CH3CH(CH3)NH2(a) → CH3CH(CH3)NH(a) + H(a) on NiAl(110)-Al/Ni | harmonic transition-state theory on rev-vdW-DF2 (remark: this method missed its lab check on barriers) | log10 of the forward rate constant in s⁻¹ at 200 °C 3.9 | log10 of the forward rate constant in s⁻¹ at 300 °C 5.5 | log10 of the forward rate constant in s⁻¹ at 400 °C 6.6 | log10 of the reverse reaction rate per site in s⁻¹ at unit coverages and 300 °C 5.7 | common logarithm of the reaction probability per molecule striking the surface from the gas at 300 °C -2.0
dissociation of adsorbed Ru(CH2CHCH2)2 into adsorbed Ru(CH2CHCH2)(CH2CCH2) and H on Ru(0001) | harmonic transition-state theory on RPBE//rev-vdW-DF2 (remark: the barrier may be far too high, as the path may not begin at the reactant's lowest pose) | log10 of the forward rate constant in s⁻¹ at 200 °C 9.4 | log10 of the forward rate constant in s⁻¹ at 300 °C 10.1 | log10 of the forward rate constant in s⁻¹ at 400 °C 10.6 | log10 of the reverse reaction rate per site in s⁻¹ at unit coverages and 300 °C 6.4
dissociation of adsorbed SiHCl2 into adsorbed SiHCl and Cl on Rh(111) | harmonic transition-state theory on rev-vdW-DF2 (remark: this method missed its lab check on barriers) | log10 of the forward rate constant in s⁻¹ at 200 °C 11.9 | log10 of the forward rate constant in s⁻¹ at 300 °C 12.0 | log10 of the forward rate constant in s⁻¹ at 400 °C 12.1 | log10 of the reverse reaction rate per site in s⁻¹ at unit coverages and 300 °C 6.5
elementary step Ta(NH2)Br3(ad) → TaBr3(ad) + NH2(ad) on ε-TaN(10-11) terminated by N atoms | harmonic transition-state theory on optB88-vdW//rev-vdW-DF2 (remark: the same calculation in rev-vdW-DF2 missed its lab check on barriers; an earlier saddle may be higher; further bonds break past the saddle) | log10 of the forward rate constant in s⁻¹ at 200 °C 6.1 | log10 of the forward rate constant in s⁻¹ at 300 °C 7.3 | log10 of the forward rate constant in s⁻¹ at 400 °C 8.2 | log10 of the reverse reaction rate per site in s⁻¹ at unit coverages and 300 °C 3.1
the reaction CH3C(CH)CH* → CH2C(CH)CH* + H* on Si-terminated hexagonal MoSi2(10-11) | harmonic transition-state theory on rev-vdW-DF2 (remark: this method missed its lab check on barriers) | log10 of the forward rate constant in s⁻¹ at 200 °C 2.7 | log10 of the forward rate constant in s⁻¹ at 300 °C 4.4 | log10 of the forward rate constant in s⁻¹ at 400 °C 5.7 | log10 of the reverse reaction rate per site in s⁻¹ at unit coverages and 300 °C 6.1
the reaction MoBr4* + SiCl3* → MoBr3* + SiBrCl3* on Si-terminated Mo3Si(110) | harmonic transition-state theory on optB88-vdW//rev-vdW-DF2 (remark: the same calculation in rev-vdW-DF2 missed its lab check on barriers) | log10 k_fwd (s⁻¹ per site, unit coverages) at 200 °C 3.1 | log10 k_fwd (s⁻¹ per site, unit coverages) at 300 °C 4.8 | log10 k_fwd (s⁻¹ per site, unit coverages) at 400 °C 5.9
the reaction SiH3F* → SiH2F* + H* on Si-terminated PtSi(011) (axes b < a < c) | harmonic transition-state theory on optB88-vdW//rev-vdW-DF2 (remark: the same calculation in rev-vdW-DF2 missed its lab check on barriers) | log10 of the forward rate constant in s⁻¹ at 200 °C 6.9 | log10 of the forward rate constant in s⁻¹ at 300 °C 7.7 | log10 of the forward rate constant in s⁻¹ at 400 °C 8.3 | log10 of the reverse reaction rate per site in s⁻¹ at unit coverages and 300 °C -1.8 | common logarithm of the reaction probability per molecule striking the surface from the gas at 300 °C -4.5
the reaction Mo((CH3)3CN)2(N(CH3)2)2* → Mo((CH3)3CN)(N(CH3)2)2* + (CH3)3CN* on Mo(110) precovered with 4.6 O per nm², 1.75 nm² cell | harmonic transition-state theory on RPBE//rev-vdW-DF2 (remark: may be too fast, as any rise to the separated fragments isn't counted; the reactant is unbound in this method, so this means little) | log10 of the forward rate constant in s⁻¹ at 200 °C 9.7 | log10 of the forward rate constant in s⁻¹ at 300 °C 10.3 | log10 of the forward rate constant in s⁻¹ at 400 °C 10.7
dissociation of adsorbed Al(N(CH3)2)Cl into adsorbed AlCl and N(CH3)2 on Al-terminated Al3Ti(110) | harmonic transition-state theory on RPBE//rev-vdW-DF2 | log10 of the forward rate constant in s⁻¹ at 200 °C 4.0 | log10 of the forward rate constant in s⁻¹ at 300 °C 5.7 | log10 of the forward rate constant in s⁻¹ at 400 °C 6.8 | log10 of the reverse reaction rate per site in s⁻¹ at unit coverages and 300 °C 8.5
the reaction MoH2* → MoH* + H* on Si-terminated Mo5Si3(110) | harmonic transition-state theory on RPBE//rev-vdW-DF2 | log10 of the forward rate constant in s⁻¹ at 200 °C 13.0 | log10 of the forward rate constant in s⁻¹ at 300 °C 13.1 | log10 of the forward rate constant in s⁻¹ at 400 °C 13.1 | log10 of the reverse reaction rate per site in s⁻¹ at unit coverages and 300 °C 12.5
Mo(NH)(OH)Cl* decomposition to Mo(NH)(OH)* + Cl* over Mo/N-terminated β-Mo2N(001) | harmonic transition-state theory on RPBE//rev-vdW-DF2 | log10 of the forward rate constant in s⁻¹ at 200 °C 11.6 | log10 of the forward rate constant in s⁻¹ at 300 °C 11.7 | log10 of the forward rate constant in s⁻¹ at 400 °C 11.9 | log10 of the reverse reaction rate per site in s⁻¹ at unit coverages and 300 °C 9.8
the reaction SiH2Cl* → SiH2* + Cl* on Ru/Si-terminated CsCl-type RuSi(110) | harmonic transition-state theory on RPBE//rev-vdW-DF2 | log10 of the forward rate constant in s⁻¹ at 200 °C 2.8 | log10 of the forward rate constant in s⁻¹ at 300 °C 4.6 | log10 of the forward rate constant in s⁻¹ at 400 °C 5.9 | log10 of the reverse reaction rate per site in s⁻¹ at unit coverages and 300 °C 11.1